| Crystal | Symmetry | System | Theory | Remark | Result |
|---|---|---|---|---|---|
| cubic dimagnesium stannide | - | at 1 GPa | DFT-PBEsol | - | lowest q = 0 optical phonon frequency ν_opt (minus sign if imaginary) 208.0 cm⁻¹ |
| Hf3MoNb2N6 | P-3m1 | - | DFT-r2SCAN | - | density of electronic states g(E) within roughly 0.4 eV on either side of the Fermi level 0.367 states/eV per atom |
| Fe3Pt2 | P4/mmm | - | DFT (LDA) | - | calculated energy band gap 0.0 eV |
| GeBiSb3S7 | P3m1 | - | PET-OMAD-S (machine-learned potential) | doubtful: it includes the strain energy of another functional's geometry | ΔEf -0.3 eV atom⁻¹ |